Simulation summary

We ran r2SCAN+rVV10 on Mo(NMe2)4 adsorbed on bare α-MoO3(010) (not dissociated, surface concentration 0.77E14 cm-2) (remark: electrons probably enter the slab's conduction band, so it's sensitive to the cell and method) and found that its total Bader charge summed over the adsorbate atoms, net of nuclear charge is 1.61 e and its vacuum level shift ΔE$_{vac}$ due to adsorption is -3.37 eV.
We ran rev-vdW-DF2 on adsorbed CCHC on Rh(111) with preadsorbed CN at 2.0 per nm² (slab cell with a surface area of 1.01 nm²) and found that its q$_{Bader}$(ads) is -0.54 e, its Δφ on adsorption is -0.10 eV and its highest harmonic vibrational frequency of the adsorbate is 3047 cm^-1.
We ran r2SCAN+rVV10 on ClF$_3$ on a (2×2)-O overlayer at fcc hollows on Ir(111), θ_O = 1/4 ML (not dissociated, surface concentration 0.98E14 cm-2) (remark: partly dissociated, with a bond stretched by over 18%; at best metastable, as a reacted form is lower in r2SCAN+rVV10) and found that its total Bader charge summed over the adsorbate atoms, net of nuclear charge is -0.21 e and its ΔΦ is 0.21 eV.
We ran rev-vdW-DF2 on cyclo[CCHCHCHCHCH] adsorbed on Si-terminated tetragonal MoSi2(112) precovered with 16.9 Si per nm² (slab cell with a surface area of 1.24 nm²) (remark: the surface itself rearranges; the layer rearranges into a lower form than its reference; the layer has a lower arrangement that the search missed) and found that its q$_{Bader}$(ads) is -0.69 e, its Δφ on adsorption is -0.41 eV and its highest harmonic vibrational frequency of the adsorbate is 3097 cm^-1.
When adsorbed CH$_3$C(CH)(CH$_3$)NH$_2$ on Cu(111) is calculated with rev-vdW-DF2, the q$_{Bader}$(ads) is -0.35 e, the ΔΦ$_{ads}$ at an area of 0.9 nm² per adsorbate is -1.14 eV and the highest harmonic vibrational frequency of the adsorbate is 3405 cm^-1.
When SiClF adsorbed on the Co/Si-terminated CoSi(100) surface is calculated with rev-vdW-DF2, the q$_{Bader}$(ads) is -0.06 e, the ΔΦ$_{ads}$ at an area of 1.17 nm² per adsorbate is 0.29 eV and the highest harmonic vibrational frequency of the adsorbate is 808 cm^-1.
We ran r2SCAN+rVV10 on MeOH adsorbed on hydroxylated wurtzite ZnO(0001), with 5.6 bridging OH per nm² (not dissociated, surface concentration 0.92E14 cm-2) (remark: the slab has an unscreened polarization field; a bond of the surface opens) and found that its total Bader charge summed over the adsorbate atoms, net of nuclear charge is -0.02 e and its vacuum level shift ΔE$_{vac}$ due to adsorption is 0.44 eV.
We ran r2SCAN+rVV10 on the NO + bare rutile TiO$_2$(110) system (not dissociated, surface concentration 0.87E14 cm-2) and found that its total Bader charge summed over the adsorbate atoms, net of nuclear charge is 0.05 e, its vacuum level shift ΔE$_{vac}$ due to adsorption is -0.31 eV and its magnitude of the net Hirshfeld spin moment on the adsorbate is 0.89 μB.